First-principles data

Al7NP3As3 in R3m / r²SCAN / calculated band gap Eg 0.7 eV
Se in P3121 / HSE06+D3(BJ) / calculated band gap Eg 1.3 eV [measured: band gap = 1.84 eV (gray, helical chains)]
BaTiAs2 in P63/mmc / HSE06 / calculated band gap Eg 0.0 eV
PtAlO4 in Cmmm / HSEsol / calculated band gap Eg 0.0 eV
ordered PbSe0.25Te0.75 in P4/mmm / HSE06 / calculated band gap Eg 0.8 eV
CsSnH2Br in Cm / HISS / calculated band gap Eg 2.7 eV
InAl3PAs3 in Pmm2, uniaxially strained by -1% along [010] / TASK / calculated band gap Eg 2.1 eV
TlScF6 in R-3 / PBEsol / calculated band gap Eg 4.1 eV